DFT results

PBEsol+DMFT gives RuGaC [P21/m] a largest screened d-shell local moment in the paramagnetic phase of 0.123 Bohr magnetons, a largest instantaneous d-shell magnetic moment of 1.572 Bohr magnetons and a quasiparticle mass enhancement 1/Z of 1.149.